Computed values

Ni3Zr2Si4 in Cmce, #64; r²SCAN; density: 6.42 g/cm³; energy above competing phases: 9 meV/atom; cohesive energy: 5.70 eV/atom; states at Fermi level: 0.35 per eV per atom
rocksalt LiCl in Fm-3m, #225; r²SCAN; density: 2.11 g/cm³; energy above competing phases: -1030 meV/atom; cohesive energy: 3.51 eV/atom [experiment: density 2.05 g/cm³ (initial density of shock-compression sample), cohesive energy 3.5739 eV per atom (298 K)]
RbBr2F in Cmcm, #63; r2SCAN+rVV10; density: 3.85 g/cm³; energy above competing phases: 3 meV/atom; cohesive energy: 2.65 eV/atom
SrCo2Ga3Al6 in P6/mmm; r²SCAN; density: 4.61 g/cm³; energy above competing phases: 68 meV/atom; cohesive energy: 3.80 eV/atom; states at Fermi level: 0.14 per eV per atom
Nb3AsTe3 in P63/m, #176; r²SCAN; density: 7.16 g/cm³; energy above competing phases: -13 meV/atom; cohesive energy: 4.78 eV/atom; states at Fermi level: 0.35 per eV per atom
Ga2Rh2Sr in I4/mmm, #139; PBE; density: 7.28 g/cm³; energy above competing phases: 9 meV/atom; cohesive energy: 4.34 eV/atom; states at Fermi level: 0.32 per eV per atom
Ir5ScY2Si2 in P4/mbm, #127; r²SCAN; density: 12.29 g/cm³; energy above competing phases: 83 meV/atom; cohesive energy: 6.76 eV/atom; states at Fermi level: 0.25 per eV per atom
MgSc2Te4 in Fd-3m; r2SCAN+rVV10; density: 4.74 g/cm³; energy above competing phases: 8 meV/atom; cohesive energy: 4.21 eV/atom
orthorhombic AlLi3F6; r²SCAN; density: 2.87 g/cm³; energy above competing phases: -22 meV/atom; cohesive energy: 4.83 eV/atom
Os7Mn2C in P-6m2, #187; r²SCAN; density: 18.93 g/cm³; cohesive energy: 7.04 eV/atom; states at Fermi level: 0.65 per eV per atom
SnI2 in Cmcm, #63; optB86b-vdW; density: 5.01 g/cm³ [experiment: SnI2 (monoclinic, C2/m): density 5.28 g/cm³]
Th4SbTe3 in Pm-3m, #221; r²SCAN; density: 9.36 g/cm³; energy above competing phases: 54 meV/atom; cohesive energy: 5.29 eV/atom; states at Fermi level: 0.83 per eV per atom
chalcopyrite CdSiP2; r2SCAN+rVV10; density: 4.00 g/cm³; energy above competing phases: -121 meV/atom; cohesive energy: 3.60 eV/atom [experiment: density 4 g/cm³ (chalcopyrite)]
HgAu2K3 in Cmcm, #63; r2SCAN+rVV10; density: 6.00 g/cm³; energy above competing phases: -4 meV/atom; cohesive energy: 2.13 eV/atom; states at Fermi level: 0.29 per eV per atom
ordered BaMg0.5Cd0.5Te2 in Pmc21, #26; r²SCAN; density: 5.11 g/cm³; energy above competing phases: 42 meV/atom; cohesive energy: 3.42 eV/atom
HfLi2O3 in C2/m, #12; r2SCAN+rVV10; density: 6.65 g/cm³; energy above competing phases: 35 meV/atom; cohesive energy: 6.09 eV/atom [experiment: HfLi2O3 (Cc): density 6.54 g/cm³ (directly measured, not X-ray density)]
NaTiTaS4 in P2/m; PBEsol; density: 4.58 g/cm³; states at Fermi level: 0.52 per eV per atom
SnNb2O6 in P-31m; r2SCAN+rVV10; density: 5.39 g/cm³; cohesive energy: 6.32 eV/atom
matlockite-type BaClF in P4/nmm, #129; r2SCAN+rVV10; density: 4.63 g/cm³; energy above competing phases: -59 meV/atom; cohesive energy: 5.18 eV/atom [experiment: density 4.51 g/cm³ (tetragonal, 291 K)]
Li8OF3 in R-3m, #166; r2SCAN+rVV10; density: 1.46 g/cm³; energy above competing phases: 106 meV/atom; cohesive energy: 3.54 eV/atom; states at Fermi level: 0.12 per eV per atom
Rb2Ca(TeO3)2 in R-3m; r²SCAN; density: 4.37 g/cm³; energy above competing phases: 12 meV/atom; cohesive energy: 4.13 eV/atom
ZrLiAs in Pnma, #62; r²SCAN; density: 5.68 g/cm³; cohesive energy: 4.35 eV/atom; states at Fermi level: 0.337 per eV per atom
AcLuS3 in Pnma, #62; PBEsol; density: 7.21 g/cm³
BaInO3 in Pm-3m; r²SCAN; density: 6.58 g/cm³; energy above competing phases: 140 meV/atom; cohesive energy: 4.60 eV/atom; states at Fermi level: 0.61 per eV per atom
Hf3CN2 in Immm, #71; PBEsol; density: 13.62 g/cm³; states at Fermi level: 0.27 per eV per atom
SnTl2F6 in P-3m1, #164; r2SCAN+rVV10; density: 7.27 g/cm³; energy above competing phases: -67 meV/atom; cohesive energy: 3.99 eV/atom
Pd4Be3Al in P4/mmm; r²SCAN; density: 8.37 g/cm³; energy above competing phases: 21 meV/atom; cohesive energy: 4.57 eV/atom; states at Fermi level: 0.32 per eV per atom
antiperovskite InY3C; r2SCAN+rVV10; density: 5.54 g/cm³; energy above competing phases: -109 meV/atom; cohesive energy: 5.38 eV/atom; states at Fermi level: 0.07 per eV per atom
ScKS2 in R-3m, #166; r²SCAN; density: 2.67 g/cm³; energy above competing phases: -87 meV/atom; cohesive energy: 4.73 eV/atom
Bi2Mn2Ba in I4/mmm, #139; r²SCAN; density: 7.36 g/cm³; energy above competing phases: -20 meV/atom; cohesive energy: 3.16 eV/atom
Re2Y2I in P63/mmc, #194; r2SCAN+rVV10; density: 8.66 g/cm³; cohesive energy: 5.77 eV/atom; states at Fermi level: 0.345 per eV per atom
Ge4Ir4Sb2S7 in Cmc21, #36; PBEsol; density: 8.28 g/cm³